Computed values

* rubidium lithium rhodium fluoride (RbLiRhF6) (space group No. 149): r²SCAN shortest Rh–F bond length 1.92 Å, shortest Li–F bond length 2.05 Å, shortest Rb–F bond length 2.77 Å
* Sr2Cu3AuGa4 intermetallic (space group No. 115): r²SCAN shortest Cu–Ga bond length 2.52 Å, shortest Au–Ga bond length 2.56 Å, shortest Sr–Ga bond length 3.30 Å
* MoNiPt4 (space group P2/c): r²SCAN shortest Mo–Pt bond length 2.69 Å, shortest Ni–Pt bond length 2.69 Å
* Sc2Cu2Ag intermetallic (space group No. 127): r²SCAN NN Cu–Cu separation 2.50 Å, shortest Sc–Cu bond length 2.67 Å, shortest Cu–Ag bond length 2.83 Å
* Cs2Pd(NO3)4 (space group No. 14): r²SCAN shortest N–O bond length 1.22 Å, shortest Pd–O bond length 2.01 Å, shortest Cs–O bond length 3.11 Å
* Rb2KCeBr6 (space group P21/c): r²SCAN+U shortest Ce–Br bond length 2.91 Å, shortest K–Br bond length 3.22 Å, shortest Rb–Br bond length 3.44 Å
* Ti5Fe4Ga intermetallic (space group No. 123): r²SCAN shortest Ti–Fe bond length 2.54 Å, shortest Ti–Ga bond length 2.72 Å
* Y12MgCo6 intermetallic (space group No. 204): r²SCAN NN Co–Co separation 2.17 Å, shortest Y–Co bond length 2.72 Å, shortest Y–Mg bond length 3.53 Å
* GdNiIn intermetallic (space group No. 189): r²SCAN shortest Ni–In bond length 2.67 Å, shortest Gd–Ni bond length 2.95 Å
* lanthanum cobalt silicide (La2CoSi) (space group No. 160): r²SCAN+rVV10 shortest Co–Si bond length 2.38 Å, shortest La–Co bond length 2.96 Å, shortest La–Si bond length 3.00 Å
* barium uranium vanadium sulfide (Ba3UVS6) (space group No. 167): r²SCAN+rVV10 shortest V–S bond length 2.54 Å, shortest U–S bond length 2.72 Å, shortest Ba–S bond length 3.15 Å
* C3H9Cl4SSb (space group No. 15): r²SCAN+rVV10 shortest C–H bond length 1.09 Å, shortest C–S bond length 1.78 Å, shortest Sb–Cl bond length 2.41 Å, shortest H–Cl bond length 2.86 Å